Computed values

Crystal  Space group  System  Method  Result
Ta3CrTe7Se  -  sheet  DFT (LDA)  mean NN distance 2.615 Å; height difference Δz between the highest and lowest atoms 3.978 Å; unit cell dimension a 3.520 Å; unit cell dimension b 11.96 Å; Se–neighbour distance averaged over the 3 closest atoms 2.448 Å; Te–neighbour distance averaged over the 3 closest atoms 2.751 Å
BN  -  thin (110)-oriented layer, thickness ≈ 8 Å, In substituted for the outermost B  DFT-PBEsol  mean NN distance 1.656 Å; height difference Δz between the highest and lowest atoms 7.984 Å; shortest interatomic distance between a substituted site and the remainder of the film 2.215 Å
SC16 AlAs  -  (001) surface, 7.0 Å thick  DFT-r2SCAN  mean NN distance 2.415 Å; film thickness t from the outermost nuclear positions 6.175 Å; shortest nearest-neighbor distance 2.395 Å
IrMoO5  #38  (010) surface, 5.9 Å thick  DFT-PBE  mean NN distance 1.890 Å; film thickness t from the outermost nuclear positions 4.876 Å; shortest nearest-neighbor distance 1.827 Å
K4ZnPAs  #160  (11-20) surface, 8.5 Å thick  DFT-PBEsol  mean NN distance 2.774 Å; film thickness t from the outermost nuclear positions 5.713 Å; shortest nearest-neighbor distance 2.192 Å
orthorhombic MoO3  -  nanosheet, 1L nanosheet  r²SCAN+rVV10  mean NN distance 1.758 Å; height difference Δz between the highest and lowest atoms 6.283 Å; unit cell dimension a 3.669 Å; unit cell dimension b 3.873 Å
AuAg  #166  (11-20) surface, 4.4 Å thick  DFT-PBE  mean NN distance 2.873 Å; film thickness t from the outermost nuclear positions 2.866 Å; shortest nearest-neighbor distance 2.846 Å
CrSn2  #180  (0001) surface, 9.9 Å thick  DFT-PBEsol  mean NN distance 2.782 Å; film thickness t from the outermost nuclear positions 7.665 Å; shortest nearest-neighbor distance 2.723 Å
FeCo2Pd2  C2/m  (001) surface, 10.4 Å film  DFT-PBEsol  mean NN distance 2.414 Å; film thickness t from the outermost nuclear positions 8.835 Å; shortest nearest-neighbor distance 2.333 Å
L12 MnNi3  Pm-3m  (111) surface, 6.1 Å film  DFT-PBEsol  mean NN distance 2.451 Å; film thickness t from the outermost nuclear positions 4.140 Å; shortest nearest-neighbor distance 2.444 Å
ordered Sb2Se0.5S0.5Te2  #6  nanosheet, 2L  PBE+D3(BJ)  mean NN distance 2.841 Å; height difference Δz between the highest and lowest atoms 17.51 Å; average interlayer spacing 9.928 Å
PdNiSn2  Pmn21  (100) surface, 3.9 Å film  DFT-PBEsol  mean NN distance 2.513 Å; film thickness t from the outermost nuclear positions 3.034 Å; shortest nearest-neighbor distance 2.492 Å
2H-AgCoO2  P63/mmc  (11-20) surface, 4.3 Å film  DFT-PBE  mean NN distance 1.905 Å; film thickness t from the outermost nuclear positions 2.854 Å; shortest nearest-neighbor distance 1.822 Å
Ti3CN2  #164  (10-10) surface, 5.2 Å thick  DFT-PBE  mean NN distance 1.936 Å; film thickness t from the outermost nuclear positions 4.018 Å; shortest nearest-neighbor distance 1.903 Å
tetragonal BaFe2As2  I4/mmm  (100) surface, 7.8 Å film  DFT-PBEsol  mean NN distance 2.496 Å; film thickness t from the outermost nuclear positions 6.168 Å; shortest nearest-neighbor distance 2.267 Å
CsKF2  P4/mmm  (110) surface, 11.4 Å film  DFT-r2SCAN  mean NN distance 2.739 Å; film thickness t from the outermost nuclear positions 9.062 Å; shortest nearest-neighbor distance 2.570 Å
HfNi2Si2  #139  (100) surface, 3.7 Å thick  DFT-PBEsol  mean NN distance 2.316 Å; film thickness t from the outermost nuclear positions 2.393 Å; shortest nearest-neighbor distance 2.223 Å
zinc-blende CdTe  F-43m  (110) surface, 4.7 Å film  DFT-PBE  mean NN distance 2.774 Å; film thickness t from the outermost nuclear positions 2.830 Å; shortest nearest-neighbor distance 2.774 Å
BiSb3Se2Te4  Cm  (010) surface, 6.3 Å film  DFT-PBEsol  mean NN distance 2.772 Å; film thickness t from the outermost nuclear positions 4.762 Å; shortest nearest-neighbor distance 2.581 Å
rutile-type ZrO2  #136  (100) surface, 7.4 Å thick  DFT-PBE  mean NN distance 2.027 Å; film thickness t from the outermost nuclear positions 6.886 Å; shortest nearest-neighbor distance 2.001 Å
CsRbGeF6  #216  (110) surface, 6.4 Å thick  DFT-PBE  mean NN distance 2.087 Å; film thickness t from the outermost nuclear positions 5.285 Å; shortest nearest-neighbor distance 1.820 Å
B1 ZrN  -  (110) surface, 16.3 Å thick  DFT-PBE  mean NN distance 2.247 Å; film thickness t from the outermost nuclear positions 14.45 Å; shortest nearest-neighbor distance 2.179 Å
ilmenite-type ZnTiO3  -  (0001) surface, 9.2 Å thick  DFT-r2SCAN  mean NN distance 1.886 Å; film thickness t from the outermost nuclear positions 7.291 Å; shortest nearest-neighbor distance 1.849 Å
CsMgCl3  -  thin (11-20)-oriented layer, about 7 Å thick, orientation given in the ordered crystal's axes, with iodine in place of the outermost chlorine  DFT-PBE  mean NN distance 2.784 Å; height difference Δz between the highest and lowest atoms 7.957 Å; shortest interatomic distance between a substituted site and the remainder of the film 2.860 Å